{"formula": "RhIn4(001)", "sg": "P4/mmm", "case": "thickness t = 12.0 Å", "xc": "GGA-PBEsol", "surface formation energy [J m⁻²]": 0.64}
{"formula": "TaVSe5", "sg": "Pmn21", "xc": "DFT-LDA", "remark": "doubtful: it includes the strain energy of another functional's geometry", "heat of formation [eV atom⁻¹]": -0.28}
{"formula": "face-centered tetragonal indium", "case": "arsenic on a lattice site (As_In), on 1 of 32 sublattice sites", "xc": "HSE", "electronic DOS in a window of about ±0.4 eV centered on the Fermi energy [states/eV per atom]": 0.381}
{"formula": "MoPt6Ni5", "sg": "Cmmm", "case": "neutral antisite platinum on the nickel sublattice (Pt_Ni) (site 3 of 3), 36-atom supercell", "xc": "r²SCAN", "average outward displacement of the defect's nearest neighbors [Å]": 0.037, "maximum host-atom displacement Δr_max [Å]": 0.063}